| compound | symmetry | system | theory | remark | energy of substitution [eV] |
|---|---|---|---|---|---|
| WB | C2/c | Se substituting for B, 1 in 14 | N12 | doubtful: it includes the strain energy of another functional's geometry | 5.3 |
| palmierite-type Ba₃Nb₂O₈ | - | hafnium replacing niobium, 1 of 4 replaced | HSE | doubtful: it includes the strain energy of another functional's geometry | 2.6 |
| MnRh₂S₄ | I4₁/amd | palladium replacing rhodium, 1 of 8 replaced | GGA-PBEsol | - | 0.8 |
| D024 TiPd₃ | P6₃/mmc | lead replacing titanium (site 2 of 2), 1 of 12 replaced | r²SCAN | - | 1.5 |
| In3Al2As2Sb3 | Cm | Hg substituting for Al (site 2 of 2), 1 in 6 | GGA-PBEsol | - | 0.5 |
| HfSnS₂Te₂ | Imma | antimony replacing tellurium, 1 of 8 replaced | PET-OMAD-S (machine-learned potential) | - | 1.2 |
| D019 MoIr₃ | - | rhodium replacing molybdenum, 1 of 6 replaced | LDA | doubtful: it includes the strain energy of another functional's geometry | 1.8 |
| Ru₉Zn₇Sb₈ | Fm3̄m | arsenic replacing antimony (4-fold site), 1 of 8 replaced | HSE | - | 0.2 |
| BaPd₄Bi₂ | P4₂/mnm | indium replacing bismuth, 1 of 8 replaced | GGA-PBEsol | - | -0.2 |
| Ag₂FeSnS₄ | Fmm2 | germanium replacing tin, 1 of 4 replaced | MS1 | doubtful: it includes the strain energy of another functional's geometry | 0.1 |
| CuAu-type CuInS₂ | - | phosphorus replacing sulfur, 1 of 16 replaced | SevenNet-l3i5+D3(BJ) (machine-learned potential) | - | 1.1 |
| La₃SnO₃ | P1̄ | selenium replacing oxygen (site 3 of 3), 1 of 12 replaced | r²SCAN+rVV10 | doubtful: it includes the strain energy of another functional's geometry | 3.1 |
| CaZrSi₂O₇ | C2 | antimony replacing silicon, 1 of 6 replaced | GGA-PBEsol | - | 6.4 |
| ullmannite-type IrSbSe | - | ruthenium replacing iridium, 1 of 8 replaced | MACE-MPA-0+D3(BJ) (machine-learned potential) | - | 0.4 |
| VMoO₅ | P4/n | bromine replacing oxygen (2-fold site), 1 of 20 replaced | LDA | doubtful: it includes the strain energy of another functional's geometry | 2.5 |
| HgZn2SeTe2 | P3m1 | As substituting for Se (next to 4 Zn), 1 in 6 | PBEsol+D3 | - | 1.5 |